non-crystalline InGaZnO$_4$, O atom (bonded to 2 Ga and 1 Zn; 3.03 Å from the defect) at interstitial H (charge -1; as H on metal; nearest metals Zn at 1.7 Å, Zn at 1.7 Å, In at 2.6 Å, Ga at 3.3 Å and Zn at 3.3 Å) by r²SCAN (remark: such values missed their lab check; a learned potential made the glass; usually not the lowest form at this charge) -> quadrupole coupling C_Q of ¹⁷O 4.48 MHz, field-gradient asymmetry η 0.51